compound; theory; remark; adatom adsorption energy E_ads (gas-phase atom as zero, negative if bound) [eV]
a single Al adatom on monolayer WSe2 under 1.5% of biaxial tension; rev-vdW-DF2; "the same calculation in r2SCAN+rVV10 missed its lab check on metal adatoms; the program warned about an electronic state"; -1.083
a single Bi adatom on monolayer 1T-ZrS2; DFT (PBEsol); the same calculation in r2SCAN+rVV10 missed its lab check on metal adatoms; -1.288
a single Cu adatom on Al(111) with In in a quarter of its top layer; DFT (PBEsol); "the same calculation in r2SCAN+rVV10 missed its lab check on metal adatoms; the adatom is metastable, as it's lower once it enters or rearranges the surface; the added element's arrangement is assumed"; -3.387
yttrium adatom on graphene; rev-vdW-DF2; the same calculation in r2SCAN+rVV10 missed its lab check on metal adatoms; -1.693
single W adatom on Mo(110) with Ag in a quarter of its top layer; r2SCAN+rVV10; "this method missed its lab check on metal adatoms; the adatom is metastable, as it's lower once it enters or rearranges the surface; the added element's arrangement is assumed"; -6.513
a single Cu adatom on Ag(110); DFT (PBEsol); the same calculation in r2SCAN+rVV10 missed its lab check on metal adatoms; -3.351
single W adatom on Ta(110) with Bi in a quarter of its top layer; r2SCAN+rVV10; "this method missed its lab check on metal adatoms; a lower site may have been missed; the adatom is metastable, as it's lower once it enters or rearranges the surface; probably depends on the cell's size; the added element's arrangement is assumed"; -5.529
In adatom on Hf(0001); RPBE; "the same calculation in r2SCAN+rVV10 missed its lab check on metal adatoms; the slab's magnetism may be an artefact"; -2.519
a single Ta adatom on Cu(100) under 1.5% of biaxial compression; RPBE; "the same calculation in r2SCAN+rVV10 missed its lab check on metal adatoms; functionals disagree on its spin"; -3.822
a single Cr adatom on Ru(10-10); DFT (PBEsol); the same calculation in r2SCAN+rVV10 missed its lab check on metal adatoms; -4.115
adsorbed Ga monomer on ML 1T-PtS2; HSE06+D3(BJ)//r2SCAN+rVV10; "the same calculation in r2SCAN+rVV10 missed its lab check on metal adatoms; D3's coefficients switch near this geometry; may depend on the cell and k-mesh"; -1.778
a single Y adatom on Pt(111); r2SCAN+rVV10; "this method missed its lab check on metal adatoms; the program warned about an electronic state"; -7.581
Bi adatom on Rh(110); RPBE; the same calculation in r2SCAN+rVV10 missed its lab check on metal adatoms; -4.158
lone Ti adatom on otherwise adsorbate-free α-Al2O3(0001); rev-vdW-DF2; the same calculation in r2SCAN+rVV10 missed its lab check on metal adatoms; -3.485
a single Re adatom on monolayer WS2; DFT (PBEsol); "the same calculation in r2SCAN+rVV10 missed its lab check on metal adatoms; the adatom is metastable, as it's lower once it enters or rearranges the surface"; -2.019
single Y adatom on uncoated AlN(10-10); r2SCAN+rVV10; this method missed its lab check on metal adatoms; -4.441